crystal & space group & system & method & remark & effective mass of electrons [mₑ] \\
\hline
triclinic Be$_{4}$I$_{5}$Br$_{3}$ & P1 & ε$_{biax}$ = -1.5% in the (001) plane, all other strains zero & PBE+D3(BJ) & doubtful & 0.88 \\